Computed values

Experiment gives Ni3Fe (Pm-3m) a saturation moment per atom of 1.2 μB (Cu3Au type, ordered, approximate). We ran GGA-PBE on L12 Ni3Fe and found that its net magnetic moment is 1.16 μB per atom.

When a (100) slab of α-CdSO4 (Pmn2_1) (thickness t = 9.9 Å) is calculated with GGA-PBE, the surface energy is 0.31 J/m².